First-principles data

A (110) slab of barium holmium tantalate (Fm-3m) (11.9-Å-thick slab) was studied in hybrid DFT (HSE06), where its electron affinity (EA) equals 2.54 eV.
Within DFT (PBEsol), a (100) slab of FeRhCu2 (I-4m2) (3.7-Å-thick slab) is found to have an E_vac − EF of 4.66 eV.
A (101) slab of FePt2 (I4/mmm) (13.2-Å-thick slab) was studied in MACE-MPA-0 (machine-learned potential), where its surface formation energy equals 2.04 J m-2.
A (110) slab of Sr5MgIn4 (P4/mmm) (11.4-Å-thick slab) was studied in DFT (r2SCAN) (remark: doubtful), where its electronic density of states near the Fermi level (within about 0.2 eV) equals 0.622 states/eV per atom.
A neutral nickel vacancy (12-fold site) in Ni6In2C (P4/mmm) (36-atom supercell) was studied in DFT (r2SCAN), where its average outward relaxation of the first-neighbor shell around the defect equals -0.003 Å and its largest displacement magnitude among host-lattice atoms equals 0.175 Å.
Within DFT (PBEsol), titanium on the gallium site in rhombohedral lanthanum gallium oxide (25% Ti-doped) is found to have a net spin magnetisation per cell of 1 Bohr magnetons and a largest on-site spin moment of 0.580 Bohr magnetons.
A (100) slab of Y4CuIn (P21/m) (10.4-Å-thick slab) was studied in HISS (remark: doubtful: it includes the strain energy of another functional's geometry), where its surface formation energy equals 1.10 J m-2.
Within rSCAN, silicon on the germanium site (8-fold site) in Ca5Ge3 (I4/mcm) (1 of 12 replaced) (remark: doubtful: it includes the strain energy of another functional's geometry) is found to have a substitution energy E_sub of 0.55 eV.
Within hybrid DFT (HSE06), NaGeP (P63mc) is found to have a ΔHf of -0.32 eV atom⁻¹.
Within PET-OMat-S (machine-learned potential), FeRu2B3 (R32) is found to have a G_VRH of 167.1 GPa, a VRH-averaged elastic modulus E of 420.9 GPa, a highest zone-center phonon frequency of the computed cell of 635.1 cm⁻¹, an excess enthalpy over a mechanical mixture of P-6m2 RuB and P-6m2 FeB of 37.71 meV atom⁻¹, an isotropic Poisson ratio (VRH) of 0.259 and a longitudinal acoustic velocity (polycrystalline average) of 7.813 km/s.
CsTlO2 (R-3m) was studied in hybrid DFT (HSE06), where its calculated direct band gap equals 2.326 eV.
Within r2SCAN+SOC, a (100) slab of HfAu4Ga (Cmmm) (4.9-Å-thick slab) is found to have an electronic density of states near the Fermi level (within about 0.2 eV) of 0.613 states/eV per atom.
Mg2Cd3S5 (Imm2) was studied in DFT (r2SCAN), where its cell volume per atom equals 24.3 Å3/atom.
Within PET-MAD-S 1.6 (machine-learned potential), Au7CdAg2 (C2/m) is found to have a polycrystalline transverse sound velocity of 1.205 km/s and a Debye temperature (elastic) of 155.2 K.
Within hybrid DFT (HSE06), the (110) surface of IrCo4Al5 (P4/mmm) (4.1 Å film) is found to have a calculated band gap Eg of 0.00 eV.
Cadmium on the gold site in Ni2AuSn4 (R-3m) (1 of 4 replaced) was studied in SOGGA, where its electronic density of states near the Fermi level (within about 0.4 eV) equals 0.394 states/eV per atom.
ordered AtBr0.5Cl2.5 (Cm) was studied in PET-MAD-S 1.6+D3(BJ) (machine-learned potential), where its bulk elastic modulus equals 12 GPa.
A (010) slab of Y2Ni3B6 (Cmmm) (8.6-Å-thick slab) was studied in DFT (PBEsol), where its surface formation energy equals 3.05 J m-2.
Within DFT (r2SCAN), a (010) film of HfZr3Nb (about 14 Å thick (on the ordered crystal's own axes), with Ta for the outermost Zr) is found to have an electronic density of states near the Fermi level (within about 0.2 eV) of 1.204 states/eV per atom.
Within hybrid DFT (HSE06), a (110) slab of Ru2IrSi3 (P4/mmm) (10.4-Å-thick slab) is found to have an E_vac − EF of 4.85 eV.
A neutral barium vacancy in BaSrSi (F-43m) (24-site supercell, all Δμ = 0 relative to the elemental phases) was studied in DFT-LDA, where its defect formation energy equals 2.23 eV.
Carbon on the nitrogen site (site 2 of 6) in InAl5N6 (P3m1) (16.7% C-doped) was studied in r2SCAN+D3(BJ) (remark: doubtful), where its net spin magnetisation per cell equals 0.220 Bohr magnetons and its largest on-site spin moment equals 0.056 Bohr magnetons.
Within DFT (PBEsol), neutral interstitial zinc in Sc3Pd2Zn3 (P-62m) (24-site supercell, all Δμ = 0 relative to the elemental phases) is found to have a defect formation energy of -0.69 eV.
A neutral gold vacancy in AuAg2In (I4/mmm) (36-atom supercell) was studied in hybrid DFT (HSE06), where its electronic density of states near the Fermi level (within about 0.4 eV) equals 0.261 states/eV per atom.
Within DFT (r2SCAN), a neutral aluminum vacancy in IrAlF6 (R-3) (32-atom supercell) is found to have a net spin magnetisation per cell of 3 Bohr magnetons and a largest on-site spin moment of 0.514 Bohr magnetons.
A (11-20) slab of BaNi3 (P63/mmc) (10.2-Å-thick slab) was studied in hybrid DFT (HSE06), where its E_vac − EF equals 2.70 eV.
Neutral selenium on the sulfur site (site 1 of 4) in ordered Cd0.375Zn0.625S0.5Se0.5 (P3m1) (48-site supercell, all Δμ = 0 relative to the elemental phases) was studied in N12 (remark: doubtful: it includes the strain energy of another functional's geometry), where its defect formation energy equals 0.00 eV.
Within rMS-RPBEl, a (010) slab of ordered In0.2Al0.8As0.4Sb0.6 (Cm) (8.5-Å-thick slab) is found to have an ionization energy of 4.99 eV.
Within hybrid DFT (HSE06), VRhNi2 (P4/mmm) is found to have a calculated band gap Eg of 0.00 eV.
ordered Sr0.5Ca0.5Ni2F6 (C2/m) was studied in LDA+U, where its total magnetic moment per atom equals 0.44 μB per atom.
Within hybrid DFT (HSE06), the (110) surface of Y2CuO4 (Cmce) (4.9 Å film) is found to have an E_vac − EF of 4.10 eV.
Within hybrid DFT (HSE06), YbBi2O4I (P4/mmm) is found to have an electronic density of states near the Fermi level (within about 0.4 eV) of 0.424 states/eV per atom.